Computed values

| crystal | space group | system | theory | remark | result |
|---|---|---|---|---|---|
| YTi2Rh3 | P4/mmm | - | DFT (PBEsol) | - | frequency of the lowest Γ-point optical mode (negative values denote imaginary frequencies) 72.39 cm^-1; phonon resistivity ρ_ph perpendicular to c at T = 300 K 47.18 μΩ cm; c-axis resistivity due to electron-phonon scattering at 300 K 108.8 μΩ cm; λ_ep 0.709; 300 K electron mean free path 3.154 nm |
| In4GaSb5 | Imm2 | +1.2% biaxial strain in the (001) plane | DFT (PBEsol) | - | frequency of the lowest Γ-point optical mode (negative values denote imaginary frequencies) 35.88 cm^-1 |
| PbGeSiN₄ | Imma, no. 74 | - | r2SCAN meta-GGA | - | frequency of the lowest Γ-point optical mode (negative values denote imaginary frequencies) 38.64 cm^-1; mean κ_lat of the monoisotopic crystal at T = 300 K 6.082 W m⁻¹ K⁻¹ |
| ordered SnS₀.₃₇₅Se₀.₁₂₅Te₀.₅ | R3̄m, no. 166 | - | PET-OMat-S (machine-learned potential) | - | frequency of the lowest Γ-point optical mode (negative values denote imaginary frequencies) -53.14 cm^-1 |
| KTl₂TaO₄ (potassium thallium tantalum oxide) | Cm, no. 8 | -1.5% equibiaxial strain in (001) | DFT (PBEsol) | - | frequency of the lowest Γ-point optical mode (negative values denote imaginary frequencies) 23.19 cm^-1; mean electronic dielectric constant ε_∞ 4.276; polarization-averaged long-wavelength refractive index 2.068 |
| NaPS | P2₁/m, no. 11 | - | SevenNet-0 (machine-learned potential) | - | frequency of the lowest Γ-point optical mode (negative values denote imaginary frequencies) 39.80 cm^-1 |
| Al₂AgCuC₂O₂Cl₈ | P1, no. 1 | uniaxial strain ε = +1.5% along [010] | r2SCAN+D3(BJ) | - | frequency of the lowest Γ-point optical mode (negative values denote imaginary frequencies) 28.13 cm^-1 |
| ordered Cd₀.₆₂₅Hg₀.₃₇₅S | P3m1, no. 156 | - | DFT (PBEsol) | - | frequency of the lowest Γ-point optical mode (negative values denote imaginary frequencies) 16.24 cm^-1 |
| ordered AlAs₀.₂Sb₀.₈ | I4̄, no. 82 | - | DFT (PBEsol) | - | frequency of the lowest Γ-point optical mode (negative values denote imaginary frequencies) 78.91 cm^-1; mean electronic dielectric constant ε_∞ 11.65; directionally averaged lattice thermal conductivity κ_L at 300 K 27.81 W m⁻¹ K⁻¹; in-plane (⊥ c) lattice thermal conductivity at 300 K 28.02 W m⁻¹ K⁻¹; lattice thermal conductivity in the c direction at 300 K 27.41 W m⁻¹ K⁻¹; mean κ_lat of the monoisotopic crystal at T = 300 K 28.21 W m⁻¹ K⁻¹ |
| Sc₃InO (scandium indium oxide) | Pm3̄m, no. 221 | - | DFT (PBEsol) | - | frequency of the lowest Γ-point optical mode (negative values denote imaginary frequencies) 153.2 cm^-1 |
| Cu₂TlGaSe₄ (copper thallium gallium selenide) | I4̄2m, no. 121 | - | r2SCAN meta-GGA | - | frequency of the lowest Γ-point optical mode (negative values denote imaginary frequencies) 49.39 cm^-1 |
| ordered Hg₀.₅Cd₀.₅S₀.₅Se₀.₅ | R3m, no. 160 | - | DFT-LDA | - | frequency of the lowest Γ-point optical mode (negative values denote imaginary frequencies) 27.72 cm^-1 |
| ZnAl₂SnN₄ (zinc aluminum tin nitride) | I4̄, no. 82 | - | r2SCAN meta-GGA | - | frequency of the lowest Γ-point optical mode (negative values denote imaginary frequencies) 173.6 cm^-1 |
| Cd3Te2Cl2 | I213 | - | DFT (PBEsol) | - | frequency of the lowest Γ-point optical mode (negative values denote imaginary frequencies) 21.68 cm^-1; mean electronic dielectric constant ε_∞ 6.576; polarization-averaged long-wavelength refractive index 2.564; linear birefringence (e-ray index minus o-ray index) 0.000 |
| Hf₂Ge (hafnium germanide) | I4/mcm, no. 140 | - | HSE06 hybrid DFT | - | frequency of the lowest Γ-point optical mode (negative values denote imaginary frequencies) 80.74 cm^-1 |
| Fe-Co-Al compound Fe₂Co₂Al | R3̄m, no. 166 | - | r2SCAN meta-GGA | - | frequency of the lowest Γ-point optical mode (negative values denote imaginary frequencies) 214.1 cm^-1 |
| BaSn₂O₃ (barium tin oxide) | C2/c, no. 15 | shear strain of +1.5% between the [001] and [010] directions | DFT (PBEsol) | - | frequency of the lowest Γ-point optical mode (negative values denote imaginary frequencies) 41.72 cm^-1; mean electronic dielectric constant ε_∞ 6.203; polarization-averaged long-wavelength refractive index 2.491 |
| Sc-Ti compound ScTi₅ | P6̄2m, no. 189 | - | PET-MAD-S 1.6 (machine-learned potential) | - | frequency of the lowest Γ-point optical mode (negative values denote imaginary frequencies) 125.6 cm^-1 |
| Zr-Pb compound ZrPb | Cmcm, no. 63 | - | PET-OMat-S (machine-learned potential) | - | frequency of the lowest Γ-point optical mode (negative values denote imaginary frequencies) 45.95 cm^-1 |
| ScPt2Zn | I4/mmm | - | DFT (PBEsol) | - | frequency of the lowest Γ-point optical mode (negative values denote imaginary frequencies) 102.8 cm^-1 |
| Cd2Hg4STe5 | P3m1 | +1.5% uniaxial strain along [1-100] | SOGGA | - | frequency of the lowest Γ-point optical mode (negative values denote imaginary frequencies) 15.14 cm^-1 |
| NaKAsH | P3m1, no. 156 | - | DFT (PBEsol) | - | frequency of the lowest Γ-point optical mode (negative values denote imaginary frequencies) 60.99 cm^-1 |
| Ni-Au-Bi compound NiAuBi₂ | P3̄m1, no. 164 | keeping the NiAuSn₂ lattice | r2SCAN meta-GGA | doubtful: differences from other cells or methods may come from unequal k-meshes, smearings or other settings | frequency of the lowest Γ-point optical mode (negative values denote imaginary frequencies) 106.1 cm^-1 |
| Cd4SnTe5 | I4/mmm | on the lattice of Ca4SnTe5 | MACE-MPA-0 (machine-learned potential) | - | frequency of the lowest Γ-point optical mode (negative values denote imaginary frequencies) -50.29 cm^-1 |